Simulation summary

stibnite Sb2S3, Au interstitial (Au_i) by r2SCAN+rVV10 → closest gold–sulfur distance, charge state +3 2.32 Å, closest gold–sulfur distance, charge state +1 2.29 Å, closest gold–sulfur distance, charge state -1 2.54 Å